DFT results

RbAlSe2O8 [P-3m1], at 8 GPa | r2SCAN | volumetric change -15.71 %
trigonal Sc9Al3N2 [P-3m1, no. 164], at 4 GPa | r2SCAN | volumetric change -3.955 %
tetragonal CePtPO [P4/nmm, no. 129], at 16 GPa | r2SCAN | volumetric change -10.94 %
tetragonal BaCoGa6 [P4/mmm, no. 123], at 10 GPa | r2SCAN | volumetric change -10.12 %